Computed values

According to DFT (r2SCAN), Na5P3O10 (space group C2/c) has a nearest-neighbour bond length d(P–O) of 1.50 angstrom and a nearest-neighbour bond length d(Na–O) of 2.29 angstrom.
At the DFT (r2SCAN) level, ZrAsSe (space group P4/nmm) shows a nearest-neighbour As–As distance of 2.72 angstrom, a nearest-neighbour bond length d(Zr–As) of 2.82 angstrom and a nearest-neighbour bond length d(Zr–Se) of 2.88 angstrom.
At the DFT (r2SCAN) level, Sc4Cu3Zn (space group Pmmm) shows a nearest-neighbour bond length d(Sc–Cu) of 2.78 angstrom and a nearest-neighbour bond length d(Sc–Zn) of 2.82 angstrom.
At the r²SCAN+rVV10 level, C13H10F3N3O2 (space group P-1) shows a nearest-neighbour bond length d(H–O) of 0.97 angstrom, a nearest-neighbour bond length d(H–N) of 1.04 angstrom, a nearest-neighbour bond length d(C–H) of 1.08 angstrom, a nearest-neighbour bond length d(C–O) of 1.24 angstrom, a nearest-neighbour bond length d(C–N) of 1.29 angstrom and a nearest-neighbour bond length d(C–F) of 1.34 angstrom.
According to DFT (r2SCAN), La3Pt2B2N3 (space group I4/mmm) has a nearest-neighbour bond length d(B–N) of 1.44 angstrom, a nearest-neighbour bond length d(Pt–B) of 2.30 angstrom and a nearest-neighbour bond length d(La–N) of 2.53 angstrom.
According to DFT (r2SCAN), EuScIn6 (space group P4/mmm) has a nearest-neighbour In–In distance of 3.18 angstrom, a nearest-neighbour bond length d(Sc–In) of 3.18 angstrom and a nearest-neighbour bond length d(Eu–In) of 3.25 angstrom.
At the DFT (r2SCAN) level, Sc2Rh3Sn (space group P-3m1) shows a nearest-neighbour bond length d(Sc–Rh) of 2.75 angstrom and a nearest-neighbour bond length d(Rh–Sn) of 2.76 angstrom.
At the DFT (r2SCAN) level, Sc10Bi3Sb3 (space group P-62m) shows a nearest-neighbour bond length d(Sc–Sb) of 2.88 angstrom, a nearest-neighbour bond length d(Sc–Bi) of 2.90 angstrom and a nearest-neighbour Sc–Sc distance of 2.92 angstrom.
According to r²SCAN+rVV10, Rb2TiSeS2 (space group Cmcm) has a nearest-neighbour bond length d(Ti–Se) of 2.36 angstrom, a nearest-neighbour bond length d(Ti–S) of 2.39 angstrom and a nearest-neighbour bond length d(Rb–S) of 3.31 angstrom.
At the DFT (r2SCAN) level, HfTcPtAl (space group F-43m) shows a nearest-neighbour bond length d(Hf–Pt) of 2.74 angstrom, a nearest-neighbour bond length d(Hf–Tc) of 2.74 angstrom and a nearest-neighbour bond length d(Tc–Al) of 2.74 angstrom.
At the r²SCAN+U level, V5P6O24Te (space group P1) shows a nearest-neighbour bond length d(P–O) of 1.50 angstrom, a nearest-neighbour bond length d(V–O) of 1.94 angstrom and a nearest-neighbour bond length d(O–Te) of 2.10 angstrom.
At the DFT (r2SCAN) level, CaMg11Rh (space group C2/m) shows a nearest-neighbour bond length d(Mg–Rh) of 2.79 angstrom, a nearest-neighbour Mg–Mg distance of 2.87 angstrom and a nearest-neighbour bond length d(Ca–Mg) of 3.52 angstrom.